Simulation summary

GaPdRhZr (I-4m2) | r2SCAN | formation energy -0.8 eV/atom
PtHfY (Pnma) | r2SCAN | formation energy -1.0 eV/atom